{"formula": "trigonal PtRb2C2", "sg": "#164", "xc": "GGA-PBEsol", "effective mass of electrons [m0]": 0.27}
{"formula": "cubic Mg2SiO4", "sg": "#227", "case": "+1.6% biaxial strain in the (001) plane, other dimensions held", "xc": "rigid-ion Morse (force field)", "E(ε) − E(0) [meV atom⁻¹]": 6.135, "mean in-plane stress σ∥ (positive = tensile) [GPa]": 6.053}